First-principles data

ordered AlP0.5Sb0.5 [Cm] was studied in GGA-PBE, where its volume equals 25.1 Å³ per atom.
Within PET-OMAD-S+D3(BJ) (machine-learned potential), a Bi dopant on a Se site in MoSeTe [P-3m1] (1 out of 8) is found to have a substitution energy of 1.58 eV.
A (100)-oriented slab of NiSi (nickel monosilicide) (t ≈ 10 Å, outermost Si atoms replaced with Al) was studied in GGA-PBE, where its work function equals 4.11 eV.
Within r2SCAN meta-GGA, neutral H at an interstitial site in KReO4 (potassium perrhenate) [C2/c] (periodic cell with 24 atoms) is found to have a net spin moment of the cell of 1 μB and a largest spin moment on one atom of 0.661 μB.
Within AM05, GeAlAsSe [P4/mmm] is found to have a calculated band gap of 0.00 eV.
A Zr dopant on an Y site in YSeH [P-6m2] (1 in every 8, with +0.5% equibiaxial strain parallel to (0001) in the ordered crystal's frame) was studied in PET-OMat-S (machine-learned potential), where its substitution energy equals 1.66 eV.
Within GGA-PBE, AgNiAu2Sn2 [Cmcm] is found to have a density of states within about 0.4 eV of the Fermi level of 0.518 states/eV per atom.
Zn6SSe5 [Cm] was studied in GGA-PBE (remark: without LO-TO splitting), where its highest zone-center phonon frequency equals 280 cm⁻¹.